{"compound": "B2NP", "space_group": "#164", "method": "LDA", "formation energy [eV atom⁻¹]": 0.9}
{"compound": "AlGa5N6", "space_group": "#187", "method": "PBE+D3(BJ)", "formation energy [eV atom⁻¹]": -0.3}
{"compound": "Al2GaO6Sc", "space_group": "#146", "method": "SevenNet-l3i5 (machine-learned potential)", "formation energy [eV atom⁻¹]": -2.8}
{"compound": "BiNa2SbTe4", "space_group": "#12", "method": "PET-OMat-S (machine-learned potential)", "formation energy [eV atom⁻¹]": -0.5}
{"compound": "Fe9CoPd2", "space_group": "P4/mmm", "method": "MACE-MPA-0 (machine-learned potential)", "formation energy [eV atom⁻¹]": 0.0}
{"compound": "CdGeIn2O6", "space_group": "#187", "method": "r2SCAN+rVV10", "formation energy [eV atom⁻¹]": -1.5}
{"compound": "Ge2Ni3PtSi2", "space_group": "#6", "method": "r2SCAN", "remark": "doubtful: it includes the strain energy of another functional's geometry", "formation energy [eV atom⁻¹]": -0.4}
{"compound": "HfSi4Ta2Ti", "space_group": "#25", "method": "r2SCAN+rVV10", "remark": "doubtful: it includes the strain energy of another functional's geometry", "formation energy [eV atom⁻¹]": -0.3}
{"compound": "EuPd2Sn2", "space_group": "#129", "method": "SevenNet-0 (machine-learned potential)", "formation energy [eV atom⁻¹]": -0.7}
{"compound": "C4Nb5TiW2", "space_group": "#6", "method": "PBEsol", "formation energy [eV atom⁻¹]": -0.5}
{"compound": "C4Li3Ru", "space_group": "#71", "method": "MACE-MPA-0 (machine-learned potential)", "remark": "doubtful: it relaxed to a cell whose proportions differ from the given one's by over 8%", "formation energy [eV atom⁻¹]": 0.2}
{"compound": "In3Sb3P4As2", "space_group": "Cm", "method": "r2SCAN", "remark": "doubtful: it includes the strain energy of another functional's geometry", "formation energy [eV atom⁻¹]": 0.0}
{"compound": "O5SiW", "space_group": "#107", "method": "r2SCAN+D3(BJ)", "formation energy [eV atom⁻¹]": -2.3}
{"compound": "PbCaHf2O6", "space_group": "P4/mmm", "method": "MACE-MPA-0 (machine-learned potential)", "formation energy [eV atom⁻¹]": -3.1}
{"compound": "Dy2FeSi2", "space_group": "#12", "method": "PBE", "formation energy [eV atom⁻¹]": -0.7}
{"compound": "HfO2", "space_group": "Pca21", "measured": "HfO2 (monoclinic, P21/c): formation enthalpy = -1144.7 kJ/mol (298 K)", "method": "optB88-vdW", "formation energy [eV atom⁻¹]": -4.0}
{"compound": "Ta3Nb4N7", "space_group": "I4/mmm", "system": "I4/mmm order with 57% unlike pairs", "method": "WC", "remark": "doubtful: it includes the strain energy of another functional's geometry", "formation energy [eV atom⁻¹]": -1.3}
{"compound": "In3Pd", "space_group": "#194", "method": "r2SCAN", "formation energy [eV atom⁻¹]": -0.2}
{"compound": "MnMoO4", "space_group": "#65", "measured": "MnMoO4 (C2/m): formation enthalpy = -290.7 kcal/mol (298 K)", "method": "PBE", "formation energy [eV atom⁻¹]": -1.8}
{"compound": "Na4BaS2Cl2", "space_group": "P4/mmm", "method": "PET-MAD-S 1.6 (machine-learned potential)", "formation energy [eV atom⁻¹]": -1.7}
{"compound": "Cd2HgSe5Zn2", "space_group": "#156", "method": "PBE+D3(BJ)", "remark": "doubtful: it includes the strain energy of another functional's geometry", "formation energy [eV atom⁻¹]": -0.5}
{"compound": "GeN8Si2Sn3", "space_group": "#6", "method": "PET-OMAD-S+D3(BJ) (machine-learned potential)", "formation energy [eV atom⁻¹]": -0.4}
{"compound": "ZrHfO4", "space_group": "P-4m2", "method": "MACE-MPA-0 (machine-learned potential)", "formation energy [eV atom⁻¹]": -3.6}
{"compound": "Ba3ZrPb2O9", "space_group": "P4/mmm", "method": "WC", "remark": "doubtful: it includes the strain energy of another functional's geometry", "formation energy [eV atom⁻¹]": -2.4}